{"formula": "SiO2", "sg": "I-4m2", "case": "+0.75% biaxial strain in the (100) plane", "xc": "DFT-PBEsol", "electron effective mass m* [m_0]": 0.63, "measured": "SiO2 (amorphous): electron mass 0.5 m_e (film, tunnelling effective mass, thermally grown thin oxide, Fowler-Nordheim tunnelling)"}
{"formula": "monoclinic Sc2ZnSiO6", "sg": "P2_1/c, #14", "case": "under +1.5% shear between [100] and [010]", "xc": "DFT-PBEsol", "electron effective mass m* [m_0]": 2.10}
{"formula": "trigonal potassium aluminum molybdate", "sg": "P-3m1, #164", "xc": "DFT (LDA)", "remark": "doubtful", "electron effective mass m* [m_0]": 3.51}
{"formula": "trigonal C5Si", "sg": "P3m1, #156", "case": "biaxially strained by +0.75% in the (0001) plane", "xc": "DFT-PBEsol", "electron effective mass m* [m_0]": 0.42}
{"formula": "Cu2PbGeS4", "sg": "I-4", "case": "+2.4% biaxial strain in the (001) plane", "xc": "DFT-PBEsol", "remark": "doubtful", "electron effective mass m* [m_0]": 0.38}
{"formula": "monoclinic ordered Hg0.25Zn0.75Se", "sg": "Cm, #8", "case": "fixed HgZn3S4 cell", "xc": "DFT-PBEsol", "remark": "doubtful: the cells may differ in a second way, such as a distortion that only some of them made, so their differences needn't come from the stated change", "electron effective mass m* [m_0]": 0.10}
{"formula": "Na2Mn2AsSb", "sg": "P4mm", "case": "+2.4% uniaxial strain along [110]", "xc": "DFT-PBEsol", "remark": "doubtful: the gap is so narrow that the bands may be inverted", "electron effective mass m* [m_0]": 2.02}
{"formula": "monoclinic ordered GaP0.5As0.5", "sg": "Cm, #8", "xc": "DFT (LDA)", "electron effective mass m* [m_0]": 0.07}
{"formula": "tetragonal barium indium niobate", "sg": "P4/mmm, #123", "xc": "vdW-DF2", "remark": "doubtful", "electron effective mass m* [m_0]": 0.46}
{"formula": "monoclinic HfZrSnGeO8", "sg": "Pm, #6", "case": "-0.5% uniaxial strain parallel to [001]", "xc": "DFT-PBEsol", "electron effective mass m* [m_0]": 0.38}
{"formula": "In2Al5P2Sb5", "sg": "Cm", "xc": "PBE+D4", "remark": "doubtful", "electron effective mass m* [m_0]": 0.35}
{"formula": "monoclinic ordered PbSe0.5Te0.5", "sg": "Pm, #6", "case": "biaxially strained by +1.5% in the (010) plane", "xc": "DFT-r2SCAN", "electron effective mass m* [m_0]": 0.20}